Simulation summary

ZnHfN<sub>2</sub> in P3m1, trigonal by B3PW91 => theoretical minimum vertical band gap 4.096 eV